First-principles data

compound  symmetry  case  theory  cleaving energy [J/m²]
monoclinic Hf1 Se6 Sn2  C2/m  two-dimensional (2D) nanosheet, layer count 1  PBE+D3(BJ)  0.4
ZrS2  P63mc  sheet, 1 layer  DFT (LDA)  0.3
orthorhombic ordered W0.5Mo0.5Se2  Pmmn  two-dimensional (2D) nanosheet, 2-layer slab  optB88-vdW  0.4
rhombohedral Bi1 Nb1 O6 Sn2  R3  two-dimensional (2D) nanosheet, layer count 1  rev-vdW-DF2  0.2